First-principles data

crystal	case	functional	remark	result
the gas-phase reaction TeHEt → TeH2 + C2H4	-	PBE0-D3(BJ)	not checked against measurements	reaction enthalpy at 298 K 108.0 kJ mol⁻¹; entropy change of the reaction at 298 K and 1 bar 132 J/(mol K)
a parallel bilayer of InSe sliding from AbbA BccB to AbbA CaaC stacking	under a vertical pressure of 2 GPa, sites lettered from the bottom, anions in capitals	r2SCAN+rVV10	not checked against measurements	energy per unit length of a shear soliton (FK model) 0.955 eV/nm; FK-model line energy of a tensile stacking boundary 1.606 eV/nm; domain wall (DW) width (tensile type, Frenkel-Kontorova estimate) 4.09 nm
α-quartz SiO₂	Ag_Si defect, lowest-energy structure taken separately for each charge	HSEsol	not checked against measurements	transition level ε(-/2-) measured from the VBM 4.70 eV
Ti-alloyed polar Pca2₁ HfO₂ with Ti on 25% of cation sites	zero external stress, random alloy modelled by one Hf₂₄Ti₈O₆₄ SQS	r2SCAN+rVV10	-	density ρ 9.235 g/cm3; effective phonon frequency of the polar modes 277 1/cm
S solute at the Σ13(431)[1̄11] symmetric tilt grain boundary of fcc Cu	Cu-site substitution, solute areal density 1.02 nm⁻²	DFT-r2SCAN	-	d_min(S-Cu) 2.25 Å; Bader charge of the S solute -0.79 e; segregation-induced normal expansion of the grain boundary, relative to the undecorated boundary 0.02 Å
clean Mo(110)	C atom (in C4H10AlO; bonded to 3 H and C; 3.7 Å above the adsorbate-free surface's top heavy atom) of reacted AlMe2(OiPr) (split into C4H10AlO (on Mo) and CH3 (on Mo)), θ = 0.89 nm⁻²	PBEsol ΔSCF on r2SCAN+rVV10 geometries	its lab check passed, but had no case like this; other products may be lower	C 1s core-level binding energy (CLBE, Fermi-level reference, aligned to one measured peak) 285.14 eV
clean Ir(111)	Cl atom (bonded to Si, and to Ir of the surface; Cl-Si 2.43 Å, Cl-surface Ir 2.42 Å; one of 2 alike) of intact adsorbed SiHCl3, θ = 0.98 nm⁻²	r2SCAN ΔSCF on r2SCAN+rVV10 geometries	not checked against measurements; partly dissociated, with a bond stretched by over 18%; at best metastable, as a reacted form is lower	Cl 2p3/2 BE shift (after adding the work function of the surface without adsorbates, reference: Cl attached to Si in SiHCl₃ vapor) -2.97 eV; initial-state contribution to the chlorine 2p3/2 chemical shift from chlorine bonded to silicon in SiHCl₃ vapour, corrected by adding the adsorbate-free substrate's work function 0.30 eV; screening term in ΔEB(Cl 2p3/2) relative to Si-bound Cl in SiHCl₃(g), with the adsorbate-free work function φ added to the Fermi-referenced EB -3.27 eV
bare Ru(0001)	reaction [C5H7O2]* + Ru(dmbd)(CO)3 → [C5H7O2]Ru(dmbd)(CO)2* + CO (Ru(dmbd)(CO)3 = tricarbonyl(2,3-dimethylbutadiene)ruthenium) at a full inhibitor layer of acetylacetone (enol) (bound by Hacac → C5H7O2* + ½ H2; 2.5 per nm²), less one molecule per cell,, 1.57 nm² cell, gas at 10 Pa	transition-state theory on optB88-vdW//r2SCAN+rVV10	not checked against measurements; a spectator ligand has slipped on or left its metal; from a constrained structure, not a true saddle; other bonds change too; the product can fall back, so it assumes a further step that takes 1 s; the products lie above the transition state; the top may be a constrained point on the way into the layer; with estimated vibrations	common logarithm of the net per-site reaction rate in s⁻¹ at 150 °C, competition from other reactions ignored -0.3; common logarithm of the net per-site reaction rate in s⁻¹ at 250 °C, competition from other reactions ignored -3.1; common logarithm of the net per-site reaction rate in s⁻¹ at 350 °C, competition from other reactions ignored -4.7